DFT results

Compound  Space group  Case  Functional  Result  measured
LiNbO3-type ZnTiO3  R3c  -  HSE06  calculated band gap 4.55 eV  ZnTiO3 (R-3): band gap 3.06 eV
BaAgGaSn2  I-4m2  -  PET-MAD-S 1.6 (machine-learned potential)  volume 27.3 Å³ per atom  -
Ba2TlInBr5Cl  P1  -  r2SCAN  formation energy -1.95 eV per atom  -
B2PAs  P-4m2  at 12 gigapascals  PBEsol  calculated smallest direct gap 1.157 eV  -
WC-type HfS  -  ε_biax = -2.4% in the (11-20) plane  MS2  density of states within about 0.2 eV of the Fermi level 0.057 states/eV per atom; energy relative to the unstrained cell 19.91 meV/atom; mean in-plane stress, positive in tension -7.705 GPa  -
SnSe2O6  P21/c  +2.4% biaxial strain in the (100) plane, other dimensions held  revTPSS  calculated smallest direct gap 3.617 eV  -
Cs4AuAgAs2  C2/m  -  PBEsol  electron effective mass 0.36 electron masses  -
Sc2Se3  Pnma  ε_biax = +1.5% in the (001) plane  PBEsol  lowest optical phonon at the zone centre (negative if imaginary) 63.17 cm⁻¹  -